Calculated properties

hydroxylated tetragonal SrTiO3(001), SrO-ended, with 3.3 OH that bridge two Sr and 3.3 lattice OH per nm², etch step *Sr + *OH + HF(g) + HF(g) → *Sr-F + HF(g) + H2O(g) (HF turning OH into H2O, with a second HF as the proton's relay, with its F going to Sr), 1.21 nm² cell by r2SCAN+rVV10 (remark: not checked against measurements; a better way to the gas may need less; no saddle was found; other bonds change too; the surface is metastable, as it has a lower form) → Ea,overall (largest rise from any state to a later one, incl. desorption) 2.97 eV
amorphous SiO₂ surface with an OH density of 4.1 nm⁻², etch step (*O)SiF3 + HF(g) + NH3(g) → *OH + NH3(g) + SiF4(g) (HF breaking the last Si-O back bond, with NH3 as the proton's relay; once the site has reacted with 1 HF), Si site with initial d(Si–F) = 1.56, 1.57, 1.57 Å and d(Si–O) = 1.59 Å, 1.45 nm² supercell by rev-vdW-DF2//r2SCAN+rVV10 (remark: r2SCAN+rVV10 missed its lab check on barriers; a barrierless path may exist; a better way to the gas may need less; a higher saddle may lie on the way; one patch of a glass that a learned potential made; one site of one small amorphous model; the saddle covers only a later part of the step; the surface is metastable, as it has a lower form) → Ea,overall (largest rise from any state to a later one, incl. desorption) 1.59 eV